DFT results

- ZnInGaO4 [R3m], Br on O's site, ordered model, (1 Ga + 3 Zn)-coordinated O site, charge +1, no free-carrier scattering, 1e20 defects/cm³: r2SCAN + T-matrix and Boltzmann transport (remark: this method missed its lab check on dopants that give free carriers; the defect's scattering is probably a little low; the real, disordered material conducts heat much less well) ⟨τph-def⁻¹⟩ at 0.5 THz (IFC perturbation only) 0.0053 ns⁻¹, ⟨τph-def⁻¹⟩ at 1 THz (IFC perturbation only) 0.14 ns⁻¹, ⟨τph-def⁻¹⟩ at 1.5 THz (IFC perturbation only) 1.5 ns⁻¹, ⟨τph-def⁻¹⟩ at 2 THz (IFC perturbation only) 22 ns⁻¹, ⟨τph-def⁻¹⟩ at 3 THz (IFC perturbation only) 60 ns⁻¹, ⟨τph-def⁻¹⟩ at 4 THz (IFC perturbation only) 62 ns⁻¹
- 3C-SiC, Y_Si, charge-neutral paramagnetic centers with 1 unpaired electron, N_def = 1×10^20 cm^-3: HSE06 (partly with r2SCAN force constants) + T-matrix and Boltzmann transport (remark: the same calculation in r2SCAN missed its lab check; leaves out scattering by the defect's spin or reorientation; from a small supercell, whose images affect the defect strongly) ⟨τph-def⁻¹⟩ at 2 THz (IFC perturbation only) 0.76 ns⁻¹, ⟨τph-def⁻¹⟩ at 3 THz (IFC perturbation only) 5.3 ns⁻¹, ⟨τph-def⁻¹⟩ at 4 THz (IFC perturbation only) 35 ns⁻¹, ⟨τph-def⁻¹⟩ at 6 THz (IFC perturbation only) 240 ns⁻¹, ⟨τph-def⁻¹⟩ at 8 THz (IFC perturbation only) 140 ns⁻¹, ⟨τph-def⁻¹⟩ at 12 THz (IFC perturbation only) 56 ns⁻¹